| Compound | System | Theory | Remark | ²H NMR quadrupolar coupling parameter C_Q [MHz] | η (EFG) |
|---|---|---|---|---|---|
| a-InGaZnO (In:Ga:Zn = 2:1:2) | H atom (neighbours Zn at 1.63 Å (which has 3 O), In at 1.88 Å (5 O); nearest O at 2.56 and 2.63 Å) at an O vacancy holding one H (charge +1; as H on metal; the missing O was bonded to 3 In and 1 Zn; nearest metals In at 1.8 Å, Zn at 2.0 Å, In at 2.2 Å, Ga at 3.5 Å and Zn at 3.7 Å) | DFT (r2SCAN) | such values missed their lab check, which had only other elements; a learned potential made the glass; includes a lasting rearrangement of the glass | 0.082 | 0.23 |
| amorphous oxide of In and Ga in the atomic ratio 2:1 | H atom (neighbours In at 1.89 Å (which has 5 O), In at 1.97 Å (4 O), In at 2.28 Å (5 O); nearest O at 2.36 and 2.37 Å) at interstitial H (charge -1; as H on metal; nearest metals In at 1.9 Å, In at 2.0 Å, In at 2.3 Å, Ga at 3.2 Å and In at 3.3 Å) | HSE06 on r²SCAN geometries | such values missed their lab check, which had only other elements; a learned potential made the glass; usually not the lowest form at this charge | -0.042 | 0.66 |
| amorphous oxide of Ga and Zn in the atomic ratio 2:1 | H atom (neighbours Ga at 1.67 Å (which has 3 O), Ga at 1.73 Å (3 O); nearest O at 2.53 and 2.65 Å; H at 2.05 Å) at an O vacancy holding two H (charge 0; as two H on metals; the missing O was bonded to 3 Ga; nearest metals Ga at 1.8 Å, Ga at 2.1 Å, Ga at 2.2 Å, Zn at 3.4 Å and Ga at 3.5 Å) | DFT (r2SCAN) | such values missed their lab check, which had only other elements; a learned potential made the glass | 0.094 | 0.04 |
| amorphous oxide of Ga and Zn in the atomic ratio 1:2 | H atom (neighbours Zn at 1.64 Å (which has 3 O), Zn at 1.67 Å (3 O); nearest O at 2.89 and 2.89 Å) at an O vacancy holding two H (charge +2; as one H on metal and a hydroxyl; the missing O was bonded to 1 Ga and 3 Zn; nearest metals Zn at 1.7 Å, Zn at 2.0 Å, Zn at 2.9 Å, Ga at 3.0 Å and Zn at 3.1 Å) | DFT (r2SCAN) | such values missed their lab check, which had only other elements; a learned potential made the glass; includes a lasting rearrangement of the glass; the sign means little, as η is near 1 | 0.048 | 1 |
| amorphous In-Ga-Zn oxide (In:Ga:Zn = 2:3:1) | H atom (neighbours Ga at 1.89 Å (which has 4 O), Ga at 1.97 Å (4 O), In at 1.99 Å (5 O); nearest O at 2.42 and 2.46 Å) at interstitial H (charge -1; as H on metal; nearest metals Ga at 1.9 Å, Ga at 2.0 Å, In at 2.0 Å, Zn at 2.6 Å and In at 3.3 Å) | DFT (r2SCAN) | such values missed their lab check, which had only other elements; a learned potential made the glass; usually not the lowest form at this charge | -0.036 | 0.61 |
| a-InGaZnO (In:Ga:Zn = 1:3:6) | H atom (of a hydroxyl; nearest O at 0.974 and 1.82 Å; its O has Zn at 1.95 Å (which has 4 O), Zn at 2.02 Å (4 O), Zn at 2.30 Å (5 O)) at interstitial H (charge -1; as a hydroxyl; nearest metals Zn at 2.6 Å, Zn at 2.6 Å, Zn at 2.6 Å, Ga at 2.7 Å and Zn at 2.7 Å) | HSE06 on r²SCAN geometries | such values missed their lab check, which had only other elements; a learned potential made the glass; metals trap two of the electrons, and in HSE06 such forms are almost never as stable as charge +1; includes a lasting rearrangement of the glass | 0.260 | 0.06 |
| a-InGaZnO (In:Ga:Zn = 2:1:3) | H atom (of a hydroxyl; nearest O at 0.971 and 2.03 Å; its O has Zn at 2.01 Å (which has 5 O), Zn at 2.01 Å (4 O), Zn at 2.02 Å (4 O)) at interstitial H (charge +1; as a hydroxyl; nearest metals Zn at 2.2 Å, Zn at 2.4 Å, Zn at 2.4 Å, Zn at 2.5 Å and Zn at 3.2 Å) | HSE06 on r²SCAN geometries | such values missed their lab check, which had only other elements; a learned potential made the glass; includes a lasting rearrangement of the glass | 0.282 | 0.02 |
| amorphous oxide of In and Zn in the atomic ratio 2:1 | H atom (neighbours Zn at 1.73 Å (which has 3 O), In at 2.11 Å (6 O), In at 2.24 Å (4 O); nearest O at 2.51 and 2.61 Å) at interstitial H (charge -1; as H on metal; nearest metals Zn at 1.7 Å, In at 2.1 Å, In at 2.2 Å, In at 3.0 Å and In at 3.0 Å) | LAK on r²SCAN geometries | such values missed their lab check, which had only other elements; a learned potential made the glass; usually not the lowest form at this charge | 0.028 | 0.81 |
| amorphous oxide of Ga and Zn in the atomic ratio 1:1 | H atom (neighbours Zn at 1.57 Å (which has 3 O), Zn at 1.73 Å (4 O); nearest O at 2.55 and 2.67 Å) at an O vacancy holding one H (charge -1; as H on metal; the missing O was bonded to 1 Ga and 2 Zn; nearest metals Zn at 1.5 Å, Zn at 2.1 Å, Ga at 2.7 Å, Ga at 2.9 Å and Ga at 3.4 Å) | HSE06 on r²SCAN geometries | such values missed their lab check, which had only other elements; a learned potential made the glass; metals trap two of the electrons | 0.084 | 0.28 |
| a-InGaZnO (In:Ga:Zn = 5:1:6) | H atom (neighbours In at 1.80 Å (which has 3 O), In at 2.05 Å (4 O); nearest O at 2.25 and 2.74 Å) at an O vacancy holding one H (charge -1; as H on metal; the missing O was bonded to 4 In; nearest metals In at 1.5 Å, In at 2.1 Å, In at 2.2 Å, In at 2.5 Å and Zn at 3.7 Å) | LAK on r²SCAN geometries | such values missed their lab check, which had only other elements; a learned potential made the glass; it may ionize in a larger cell; metals trap two of the electrons, and in HSE06 such forms are almost never as stable as charge +1 | 0.059 | 0.13 |
| amorphous oxide of In and Ga in the atomic ratio 1:1 | H atom (neighbours Ga at 1.65 Å (which has 3 O), In at 1.89 Å (4 O); nearest O at 2.80 and 2.82 Å) at an O vacancy holding one H (charge +1; as H on metal; the missing O was bonded to 1 In and 2 Ga; nearest metals Ga at 1.6 Å, In at 2.2 Å, Ga at 2.8 Å, In at 3.4 Å and Ga at 3.6 Å) | HSE06 on r²SCAN geometries | such values missed their lab check, which had only other elements; a learned potential made the glass; includes a lasting rearrangement of the glass | 0.093 | 0.10 |
| amorphous oxide of In and Ga in the atomic ratio 1:2 | H atom (neighbours Ga at 1.69 Å (which has 4 O), In at 1.91 Å (5 O); nearest O at 2.41 and 2.56 Å) at interstitial H (charge -1; as H on metal; nearest metals Ga at 1.7 Å, In at 1.9 Å, Ga at 3.1 Å, Ga at 3.2 Å and In at 3.2 Å) | HSE06 on r²SCAN geometries | such values missed their lab check, which had only other elements; a learned potential made the glass; usually not the lowest form at this charge; includes a lasting rearrangement of the glass | 0.081 | 0.13 |
| a-InGaZnO (In:Ga:Zn = 1:1:4) | H atom (neighbours Zn at 1.59 Å (which has 3 O), Zn at 1.90 Å (3 O); nearest O at 2.57 and 2.81 Å) at an O vacancy holding one H (charge -1; as H on metal; the missing O was bonded to 1 Ga and 2 Zn; nearest metals Zn at 1.4 Å, Ga at 1.8 Å, Zn at 2.0 Å, Zn at 3.4 Å and In at 3.6 Å) | DFT (r2SCAN) | such values missed their lab check, which had only other elements; a learned potential made the glass; it may ionize in a larger cell; metals trap two of the electrons, and in HSE06 such forms are almost never as stable as charge +1 | 0.060 | 0.28 |
| amorphous oxide of Ga and Zn in the atomic ratio 5:1 | H atom (neighbours Ga at 1.55 Å (which has 3 O); nearest O at 2.47 and 2.66 Å) at an O vacancy holding one H (charge +1; as H on metal; the missing O was bonded to 3 Ga; nearest metals Ga at 1.8 Å, Ga at 2.1 Å, Ga at 2.9 Å, Ga at 3.1 Å and Ga at 3.7 Å) | LAK on r²SCAN geometries | such values missed their lab check, which had only other elements; a learned potential made the glass; includes a lasting rearrangement of the glass | 0.078 | 0.07 |
| amorphous Ga-Zn oxide (Ga:Zn = 1:5) | H atom (neighbours Zn at 1.69 Å (which has 3 O), Zn at 1.88 Å (4 O); nearest O at 2.58 and 2.71 Å) at an O vacancy with one H 2.8 Å away (charge -1; as H on metal; the missing O was bonded to 1 Ga and 2 Zn; the metals nearest to the vacant site are Zn at 1.5 Å, Ga at 1.6 Å, Zn at 1.9 Å, Zn at 3.2 Å and Zn at 3.5 Å) | LAK on r²SCAN geometries | such values missed their lab check, which had only other elements; a learned potential made the glass; metals trap two of the electrons, and in HSE06 such forms are almost never as stable as charge +1 | 0.040 | 0.72 |
| amorphous oxide of In and Zn in the atomic ratio 1:3 | H atom (of a hydroxyl; nearest O at 1.005 and 1.64 Å; its O has Zn at 2.04 Å (which has 4 O), Zn at 2.07 Å (4 O), In at 2.31 Å (6 O)) at interstitial H (charge +1; as a hydroxyl; nearest metals Zn at 2.2 Å, Zn at 2.5 Å, In at 2.7 Å, In at 2.8 Å and Zn at 2.8 Å) | LAK on r²SCAN geometries | such values missed their lab check, which had only other elements; a learned potential made the glass | 0.181 | 0.04 |
| amorphous oxide of In and Zn in the atomic ratio 5:1 | H atom (of a hydroxyl; nearest O at 1.002 and 1.64 Å; its O has In at 2.22 Å (which has 5 O), In at 2.26 Å (5 O), In at 2.27 Å (6 O)) at interstitial H (charge +1; as a hydroxyl; nearest metals In at 2.5 Å, In at 2.6 Å, In at 2.7 Å, In at 2.8 Å and Zn at 2.9 Å) | DFT (r2SCAN) | such values missed their lab check, which had only other elements; a learned potential made the glass | 0.188 | 0.05 |
| a-InGaZnO (In:Ga:Zn = 1:3:2) | H atom (of a hydroxyl; nearest O at 0.971 and 2.04 Å; its O has Ga at 1.91 Å (which has 5 O), Zn at 2.07 Å (5 O)) at interstitial H (charge +1; as a hydroxyl; nearest metals Ga at 2.3 Å, Ga at 2.4 Å, Zn at 2.5 Å, Zn at 2.9 Å and Ga at 3.1 Å) | DFT (r2SCAN) | such values missed their lab check, which had only other elements; a learned potential made the glass; includes a lasting rearrangement of the glass | 0.276 | 0.08 |
| a-InGaZnO4 | H atom (neighbours In at 1.84 Å (which has 4 O), In at 1.96 Å (5 O); nearest O at 2.62 and 2.68 Å) at an O vacancy holding two H (charge 0; as one H on metal and a hydroxyl; the missing O was bonded to 3 In; nearest metals In at 2.0 Å, In at 2.2 Å, In at 2.3 Å, Zn at 3.0 Å and In at 3.2 Å) | HSE06 on r²SCAN geometries | such values missed their lab check, which had only other elements; a learned potential made the glass; includes a lasting rearrangement of the glass | 0.062 | 0.17 |